C15 HoAl₂; r2SCAN, quasi-harmonic to first order; mean linear thermal expansion at 300 K by r2SCAN 10.5 10⁻⁶/K; mean linear thermal expansion from 300 to 1000 K by r2SCAN 11.2 10⁻⁶/K; mean Grüneisen parameter at 300 K by r2SCAN 1.41; thermal pressure coefficient at 300 K by r2SCAN 2.73 MPa/K